compound & space group & method & remark & result \\
\hline
VMoNF₅ & #103 & r2SCAN+rVV10 & - & computed least direct gap 0.95 eV \\
CuGaBr₄ & #82 & PBE & - & volume 33.5 Å³/atom \\
Rb₂BaCrI₆ & #4 & r2SCAN+rVV10 & - & density 4.41 g/cm³; energy above competing phases 50 meV/atom; cohesive energy 3.08 eV/atom \\
Cs2Cu3O4 & R-3m & r2SCAN & - & volume 18.3 Å³/atom \\
Ca2MnTcO6 & C2/m & r2SCAN & - & volume 11.0 Å³/atom \\
hexagonal plutonium(III) hydride & #194 & r2SCAN & - & volume 10.4 Å³/atom \\
Li₂₃Mn₁₁SbO₃₆ & #5 & r2SCAN+U & the magnetic order is undecided & largest atomic moment 2.63 μB; magnetisation 0.64 T \\
KSiBO₄ & #159 & PBEsol & - & density 2.89 g/cm³ \\